Simulation summary

With ωB97M-V/SMD//B3LYP-D4 with no outer waters, we obtain for [Co(NH3)2(H2O)4]²⁺ in aqueous solution (octahedral, S = 3/2) a Wiberg bond order from Co to ammonia of 0.22, a lowest Wiberg bond order from Co to water of 0.14 and a highest Wiberg bond order from Co to water of 0.15.

With ωB97M-V/SMD//B3LYP-D4 with no outer waters, we obtain for Co(NH3)2(H2O)4³⁺ (aq) (octahedral, spin multiplicity 1) a Wiberg bond order from Co to ammonia of 0.52, a lowest Wiberg bond order from Co to water of 0.28 and a highest Wiberg bond order from Co to water of 0.34.

Calculations on [Co(NH3)2(OH)(H2O)3]+ (solvent: water) (octahedral, S = 3/2) with ωB97M-V/SMD//B3LYP-D4 with no outer waters yield a Wiberg bond order from Co to ammonia of 0.20, a Wiberg bond order from Co to hydroxide of 0.33 and a Wiberg bond order from Co to water of 0.12.

With ωB97M-V/SMD//B3LYP-D4 with no outer waters, we obtain for [Co(NH3)3(H2O)3]²⁺ in aqueous solution (octahedral, S = 3/2) a Wiberg bond order from Co to ammonia of 0.21, a lowest Wiberg bond order from Co to water of 0.13 and a highest Wiberg bond order from Co to water of 0.14.

With ωB97M-V/SMD//B3LYP-D4 with no outer waters, we obtain for Co(NH3)(H2O)5³⁺ (aq) (octahedral, spin multiplicity 1) a Wiberg bond order from Co to ammonia of 0.54, a lowest Wiberg bond order from Co to water of 0.29 and a highest Wiberg bond order from Co to water of 0.35.